Computed values

Calculations on polar orthorhombic (Pca21) HfO2 with Sr on 3.12% of the cation sites and compensating vacancies on 1.56% of the O sites ((111) film at -3% biaxial strain, one quasi-random Hf31SrO63 cell) with r2SCAN+rVV10 (remark: not checked against measurements) yield an a-axis lattice constant of 5.176 Å, a lattice parameter b of 4.969 Å and a c-axis lattice constant of 5.015 Å.
Calculations on cubic zinc-blende Al0.75Sc0.25N with Ge substituted on 18.8% of the cation sites and 6.25% of the cation sites left vacant for charge compensation (stress-free, one quasi-random Al24Sc12Ge9N48 cell) with r2SCAN+rVV10 (remark: not checked against measurements) yield an a-axis lattice constant of 4.489 Å.
With r2SCAN+rVV10, we obtain for rutile TiO2 with 2 Bi for Ti and 1 O vacancy in 16 formula units (lowest arrangement found, stress-free, space group Cm, the ideal rutile cell's axes a ≤ b) (remark: not checked against measurements; the rutile cell can't hold a distortion that may lower it) an a-axis lattice constant of 4.624 Å, a b of 4.624 Å, a c lattice parameter of 3.032 Å, a unit-cell volume per formula unit (V/Z) of 32.41 Å^3 and a largest deviation of α, β or γ from 90° of 0.3 degrees.
Calculations on NiAs-type SnIr with GGA-PBEsol yield a cell parameter a of 3.981 Å and a c lattice constant of 5.593 Å. In the lab, SnIr (P63/mmc) shows a = 3.988, c = 5.567 Å (NiAs type).
With r2SCAN+rVV10, we obtain for perovskite SrTiO3 with 1 Y for Ti and 1 Nb for Ti in 4 formula units (lowest arrangement found, stress-free, space group P1, pseudocubic axes a ≤ b ≤ c) (remark: not checked against measurements) an a-axis lattice constant of 4.008 Å, a b of 4.018 Å, a c lattice parameter of 4.038 Å, a unit-cell volume per formula unit (V/Z) of 65.02 Å^3, a mean bridging-anion bond angle between neighbouring octahedra of 160.8 degrees and a largest deviation of α, β or γ from 90° of 0.2 degrees.
Calculations on wurtzite-type GaN with magnesium substituted on 12.5% and zirconium on 12.5% of the cation sites (stress-free, one quasi-random Ga36Mg6Zr6N48 cell) with r²SCAN (remark: not checked against measurements) yield an a-axis lattice constant of 3.269 Å and a c-axis lattice constant of 5.209 Å.
Calculations on rutile TiO2 with 2 Zn for Ti and 4 Ta for Ti in 12 formula units (lowest arrangement found, stress-free, space group Cmm2, the ideal rutile cell's axes a ≤ b) with r2SCAN+rVV10 (remark: not checked against measurements) yield an a-axis lattice constant of 4.649 Å, a b of 4.649 Å, a c lattice parameter of 3.028 Å, a unit-cell volume per formula unit (V/Z) of 32.72 Å^3 and a largest deviation of α, β or γ from 90° of 0.3 degrees.
Calculations on (La, Na) co-doped Ruddlesden-Popper Sr3Ti2O7 (1 La and 1 Na on Sr sites per 2 formula units) (lowest arrangement found, stress-free, space group P1, the ideal Ruddlesden-Popper cell's axes a ≤ b) with LDA (remark: not checked against measurements) yield an a-axis lattice constant of 3.825 Å, a b of 3.826 Å, a c lattice parameter of 20.109 Å, a unit-cell volume per formula unit (V/Z) of 147.16 Å^3, a mean bridging-anion bond angle between neighbouring octahedra of 167.5 degrees and a largest deviation of α, β or γ from 90° of 0.1 degrees.
With r2SCAN+rVV10, we obtain for bulk hcp Zr (stress-free) (remark: not checked against measurements) a lattice constant a of 3.236 Å and a lattice constant c of 5.140 Å.
Calculations on rutile-type TiO2 ((111) film strained 50% of the way to the lattice of MoO2, space group C2/c, the ideal rutile cell's axes a ≤ b) with LDA (remark: not checked against measurements) yield an a-axis lattice constant of 4.621 Å, a b of 4.621 Å, a c lattice parameter of 2.903 Å, a unit-cell volume per formula unit (V/Z) of 30.99 Å^3 and a largest deviation of α, β or γ from 90° of 1.5 degrees.
With r²SCAN, we obtain for layered hexagonal (held flat) GaN with Gd on 8.33% of the cation sites (clamped to the wurtzite phase's (0001) plane at +1% biaxial strain, one quasi-random Ga44Gd4N48 cell) (remark: not checked against measurements) an a-axis lattice constant of 3.275 Å and a c-axis lattice constant of 5.081 Å.
Calculations on wurtzite AlN with 16.7% B on the cation sublattice ((0001) film at +3% biaxial strain, one quasi-random Al40B8N48 cell) with r2SCAN+rVV10 (remark: not checked against measurements) yield an a-axis lattice constant of 3.109 Å and a c-axis lattice constant of 4.760 Å.
Calculations on bulk fcc Pt (stress-free) with r2SCAN+rVV10 (remark: not checked against measurements) yield a lattice constant a of 3.935 Å.
Calculations on wurtzite-type GaN with beryllium substituted on 12.5% and silicon on 12.5% of the cation sites (stress-free, one quasi-random Ga36Be6Si6N48 cell) with GGA-PBEsol (remark: not checked against measurements) yield an a-axis lattice constant of 3.109 Å and a c-axis lattice constant of 5.067 Å.
Calculations on o-HfO2 (Pca2₁, polar) ((101) film at -2% biaxial strain) with r²SCAN (remark: not checked against measurements) yield an a-axis lattice constant of 5.244 Å, a lattice parameter b of 4.929 Å and a c-axis lattice constant of 5.054 Å.
With r²SCAN, we obtain for GaN (gallium mononitride) in P63mc (wurtzite structure, under a constant hydrostatic pressure of 4 GPa) a cell parameter a of 3.167 Å and a c lattice constant of 5.158 Å.